When Nb2Hf4KN9 (C2/m) is calculated with DFT (r2SCAN), the formation energy is -1.49 eV per atom.

When Hf2Sc5Pb2N6 (P63/mmc) is calculated with DFT (r2SCAN), the formation energy is -1.70 eV per atom.

We ran r2SCANh on Te15SeO48 (R-3) and found that its formation energy is -0.86 eV per atom.

We ran DFT (r2SCAN) on δ′-Al3Li (Pm-3m) and found that its formation energy is -0.08 eV per atom.

We ran r2SCANh on Mo7Ni5O26 (P2) and found that its formation energy is -1.89 eV per atom.

We ran r2SCAN+rVV10 on SnSO8Se (P-3) and found that its formation energy is -1.21 eV per atom.

When BiAsO4 (bismuth arsenate) (P21/m) is calculated with DFT (r2SCAN), the formation energy is -1.42 eV per atom. Experimentally, BiAsO4 (phase not stated) has a formation enthalpy of -795.21 kJ/mol (298.15 K).

When Ga2PtSc (Cmcm) is calculated with DFT (r2SCAN), the formation energy is -0.95 eV per atom.

We ran DFT (r2SCAN) on CuTcO4 (Cmcm) and found that its formation energy is -1.29 eV per atom.

When HgSc3C (Pm-3m) is calculated with DFT (r2SCAN), the formation energy is -0.67 eV per atom.

When Pd3As (I-4) is calculated with B3LYP, the formation energy is -0.37 eV per atom.

When InGa2AlO6 (Pna21) is calculated with DFT (r2SCAN), the formation energy is -2.29 eV per atom.

We ran r2SCAN+rVV10 on Sn4Sc18N17 (R-3m) and found that its formation energy is -1.98 eV per atom.

We ran DFT (r2SCAN) on Pt5Fe4 (I4/mmm) and found that its formation energy is -0.28 eV per atom.

When Zn3Tc11W9Si37 (P4) is calculated with DFT (r2SCAN), the formation energy is -0.39 eV per atom.

We ran DFT (r2SCAN) on Ca3Ba2Si2N6 (C2/c) and found that its formation energy is -1.27 eV per atom.